DFT results

| crystal | space group | system | theory | result |
|---|---|---|---|---|
| ZnAlP2N5 | Cm | (11-2)-oriented surface | DFT-r2SCAN | surface formation energy 1.72 J m⁻² |
| NiO2 | P2/m | - | DFT-r2SCAN | net magnetization 0.00 μB/atom |
| La2GeP2O2 | P-4m2 | - | r2SCANh | cell volume per atom 19.8 Å³ per atom |
| K3NaBe2F8 | P-3m1 | (10-10) surface | DFT-r2SCAN | surface formation energy 0.45 J m⁻² |
| D022 HfAl3 | I4/mmm | - | DFT-r2SCAN | heat of formation -0.42 eV atom⁻¹ |
| NaAu4Ga2 | P21/c | - | r2SCAN+rVV10 | calculated energy gap 0.00 eV |
| (As2)(As4S4) | P-4m2 | (111)-oriented surface | r2SCAN+rVV10 | surface formation energy 0.10 J m⁻² |
| BaCaTiO4 | P21/c | - | DFT-HSE06 | calculated lowest direct bandgap 5.92 eV |
| KCo4Te4 | Amm2 | - | DFT-r2SCAN | net magnetization 0.00 μB/atom |
| Be2GeSiN4 | I-42m | temperature: 300, grain: 20 | DFT-r2SCAN | r2SCAN-BTE phonon thermal conductivity at 300 K, maximised over all directions 111.07 W/m-K; average LTC at 300 K excluding isotope scattering, from r2SCAN Boltzmann transport calculations 122.36 W/m-K; four-phonon contribution to the total scattering rate of heat-carrying phonons at 300 K (BTE, r2SCAN) 1.6 %; Λ50 at 300 K (phonon BTE, r2SCAN) 230.5 nm; BTE-calculated LTC along the a axis at 300 K using r2SCAN 111.07 W/m-K; κ_lat,b (300 K, BTE, r2SCAN) 111.07 W/m-K |
| Sc6Fe17Ga6Sb | Fm-3m | - | DFT-r2SCAN | heat of formation -0.19 eV atom⁻¹ |
| Y3AlSi5 | I41md | (114)-oriented surface | DFT-PBEsol | surface formation energy 0.88 J m⁻² |